First-principles data

K4 Li4 S1 Se1 Te2 in I4mm by SCAN (remark: doubtful) -> hole mass (harmonic mean over directions) 0.812 m_e
In2AlGaSe4 in P1, -1.6% biaxial strain in the (001) plane by DFT-r2SCAN -> energy relative to the unstrained cell 2.771 meV/atom, mean in-plane stress, positive in tension -0.989 GPa
oP10-chromium tetraboride by optB88-vdW -> density of states within about 0.4 eV of the Fermi level 0.122 states/eV per atom
As2 Pd1 Ti6 in P-62m by DFT-PBEsol -> elastic constant C33 205.8 GPa, elastic constant C44 91.71 GPa, Poisson's ratio (Hill average) 0.281, longitudinal speed of sound in a polycrystal 6.300 km/s, transverse speed of sound in a polycrystal 3.477 km/s, elastic Debye temperature 459.7 K